{"formula": "tetragonal Be2 Pd1 S3", "sg": "P4̄m2, No. 115", "case": "temperature: 300", "xc": "Boltzmann equation in r2SCAN", "average κ_L at room temperature (BTE, r2SCAN) [W/m-K]": 38.66}
{"formula": "Th2O(PO4)2", "sg": "Cmce", "case": "temperature: 300", "xc": "Boltzmann equation in r2SCAN", "average κ_L at room temperature (BTE, r2SCAN) [W/m-K]": 2.56, "lowest directional κ_L at room temperature (r2SCAN) [W/m-K]": 1.99, "maximum-to-minimum directional phonon thermal conductivity ratio at room temperature from the r²SCAN functional": 1.8, "mode-averaged phonon linewidth normalized by frequency at room temperature with the r2SCAN meta-GGA [%]": 3.9, "relative coherence contribution to the lattice thermal conductivity at room temperature (BTE, r2SCAN) [%]": 13}